Calculations on BiHgF₅ [C2/c] with hybrid DFT (HSE06) yield a calculated E_g^dir of 4.57 eV, a calculated energy gap including spin-orbit interaction of 4.41 eV and a calculated direct gap E_g,dir with spin-orbit coupling included of 4.41 eV.
With DFT (r2SCAN), we obtain for Ca4OCl6 [P63mc] an energy separation between the two highest valence bands of 0.00 eV.
With DFT (r2SCAN), we obtain for CaPdZnGa [R3m] an imaginary part of the interband dielectric function at 3 eV of 4.4 and an imaginary part of the interband dielectric function at 5 eV of 5.5.
Calculations on BaAg₄Te₃ [P4/mmm] with r2SCAN with spin–orbit coupling yield a SOC-induced valence-band spin splitting of 0.00 meV, an α (VB spin splitting) of 0.00 eV Å, a conduction-electron spin splitting of 0.00 meV and a spin-splitting parameter α of the conduction band of 0.00 eV Å.
Calculations on Cs₄Au₂HI [Cmcm] with r2SCAN+rVV10 yield a formation energy per atom of -0.61 eV per atom.
With DFT (r2SCAN), we obtain for Gd₂TiO₅ [Pnma] a number of 2p electrons per oxygen atom in filled states of 4.9 and a centre of gravity of the occupied O 2p states with respect to the top of the valence band of -2.02 eV.
Calculations on PdAu₂ [I4/mmm] with hybrid DFT (HSE06) yield a calculated electronic band gap of 0.00 eV.
Calculations on Cs₂UCl₄F₂ [P-1] with r2SCAN+U yield a magnetic moment at the U site of 1.60 μB and a magnetic moment at the F site of -0.03 μB.
Calculations on Sc₂AuZn [P4/mmm] with DFT (r2SCAN) yield an energy width ΔE of the hyperbolic window of 0.00 eV and an absorptive part ε_2 of the interband dielectric function averaged from 800 to 2500 nm of 37.
Calculations on MnFe3Sn2(PO4)6 [R3] with r2SCAN+U yield an opposite-spin valence band edge below the VBM of 1.65 eV and an opposite-spin CBM relative to the overall CBM of 0.06 eV.
With r2SCAN shifted to the HSE06 gap, we obtain for Na₂ErYS₄ [P2/m] a refractive index at 589 nm normal to the ab plane of 2.22, a refractive index at 589 nm for light polarized along b of 2.35 and a refractive index along the a axis at 589 nm of 2.35.
Calculations on Ba₂HfSnO₆ [Fm-3m] with r2SCAN shifted to the HSE06 gap yield a direct absorption onset at α = 10 μm⁻¹ of 6.75 eV, a 589 nm absorption coefficient due to k-conserving transitions of 0.00 per μm and a η_max of an ideal 0.5 μm thick solar cell (direct transitions only) of 0.0 %.
With DFT (r2SCAN), we obtain for Ca₄O₃F₂ [C2/m] a conduction-band effective mass of 0.58 m_e.
With hybrid DFT (HSE06), we obtain for Na₂FeU₂(C₂O₄)₆·4H₂O [P-1] a calculated electronic band gap of 2.18 eV.
Calculations on SrMn₃O(PO₄)₃ [P2₁/m] with r2SCAN+U yield a Sr-site V_zz of -5.59 ×10²¹ V/m², a (V_xx − V_yy)/V_zz at the Sr site of 0.44, a Sr quadrupolar coupling magnitude of 41.2 MHz and a highest Sr NQR frequency of 6.76 MHz.
With r2SCAN+U, we obtain for RaCo(SO₄)₂ [P-1] an electron mass parallel to the b-axis of 29 m_e.
With r2SCAN+U shifted to the HSE06 gap, we obtain for ZnMo₂O₄ [P1] a calculated offset of the absorption onset above the band gap of 0.63 eV, a direct absorption onset at α = 10 μm⁻¹ of 3.69 eV, a 589 nm absorption coefficient due to k-conserving transitions of 0.00 per μm and a η_max of an ideal 0.5 μm thick solar cell (direct transitions only) of 3.7 %.
With r2SCAN+rVV10, we obtain for RbPbRhCl6 [P312] a conduction-band effective mass parallel to the ab plane of 5.4 m_e and a c-axis electron effective mass of 3.3 m_e.
With r2SCAN+U, we obtain for LaV(PO₄)₂ [C2] a bulk/shear modulus ratio of 1.89, a P-wave velocity V_P of 6.22 km s⁻¹, a transverse acoustic velocity of 3.47 km s⁻¹, a Debye sound velocity v_D of 3.86 km s⁻¹, a Debye characteristic temperature of 494 K and a glass limit of κ_lat of 1.4 W m-1 K-1.
Calculations on K₃Pr₂HoO₆ [C2/m] with DFT (r2SCAN) yield a m* of holes at 7° from the a-axis of 3.0 m_e, a b-axis hole mass m_h,b of 3.8 m_e and an effective hole mass along a direction tilted 7° from the normal to the a–b plane of 14 m_e.
Calculations on Ba3CuFe2O9 [C2/m] with r2SCAN+U yield a N(E_F) of 0.33 per eV per atom.
With DFT (r2SCAN), we obtain for Sr₃TiNb₄O₁₅ [Pc] an E_hull of 39 meV per atom, an E_coh per atom of 6.57 eV per atom and a mass density of 4.96 g/cm3.
With GW (G0W0 from r2SCAN), we obtain for La₃WO₆(BO₃) [P6₃] a calculated E_g^dir of 5.29 eV, a Z(VBM) of 0.76, a quasiparticle weight at the conduction band minimum of 0.80, a calculated energy gap including spin-orbit interaction of 5.24 eV and a calculated direct gap E_g,dir with spin-orbit coupling included of 5.26 eV.
With DFT (r2SCAN), we obtain for LiAcBe2H8 [P-3] a shortest Be–H bond length of 1.41 Å, a shortest Li–H bond length of 1.96 Å and a shortest Ac–H bond length of 2.50 Å.
With DFT (r2SCAN), we obtain for CsRbAlF₆ [P3m1] a number of 2p electrons per fluorine atom in filled states of 5.7 and a barycentre of the filled part of the F 2p band referenced to the Fermi energy of -1.45 eV.
With DFT (r2SCAN), we obtain for Pd₈Sn [I4/mmm] an elastic tensor component C11 of 265 GPa, an elastic tensor component C12 of 110 GPa, an elastic tensor component C13 of 162 GPa, an elastic tensor component C33 of 207 GPa, an elastic tensor component C44 of 68.4 GPa and an elastic tensor component C66 of 17.0 GPa.
Calculations on Nb₁₂MoIn₃ [Pmmm] with DFT (r2SCAN) yield a cell volume per atom of 18.4 Å³/atom.
With DFT (r2SCAN), we obtain for ScCuB₄ [Pbam] a number of 3d electrons per scandium atom in filled states of 1.8, a barycentre of the filled part of the Sc 3d band referenced to the Fermi energy of -3.32 eV, a number of 3d electrons per copper atom in filled states of 9.5, a barycentre of the filled part of the Cu 3d band referenced to the Fermi energy of -4.09 eV, a number of 2p electrons per boron atom in filled states of 2.6 and a barycentre of the filled part of the B 2p band referenced to the Fermi energy of -4.59 eV.
With r2SCAN+rVV10, we obtain for Tl₂ZnSnCl₆ [P1] a hole effective mass along a of 0.65 m_e, a hole effective mass at 16° from [111] of 1.2 m_e and a hole effective mass at 15° from [11−1] of 12 m_e.
Calculations on Ba₄La₂RuSbO₁₂ [C2/m] with DFT (r2SCAN) yield a largest local spin moment inside an integration sphere of 1.62 μB.
Calculations on Tl₂HgGeTe₄ [I-42m] with r2SCAN+rVV10 yield an elastic tensor component C11 of 38.4 GPa, an elastic tensor component C12 of 21.6 GPa, an elastic tensor component C13 of 18.0 GPa, an elastic tensor component C33 of 58.6 GPa, an elastic tensor component C44 of 13.3 GPa and an elastic tensor component C66 of 14.0 GPa.
With DFT (r2SCAN), we obtain for BaSnB12 [Fm-3m] a formation energy per atom of -0.15 eV per atom.